r2SCAN gives beryllium on the gallium sublattice at the Sb-core 30° Shockley partial dislocation in gallium(III) antimonide (F-43m) (Burgers vector 1/6⟨112⟩, line along ⟨110⟩, glide plane (111), core structure: glide set, with its core atoms paired along the line, one defect per 17.3 Å of line) a nearest-neighbour distance of Be in the bulk, charge state -1 of 2.48 Å and a q_Löwdin(Be), bulk, defect charge -1 of 1.29 e.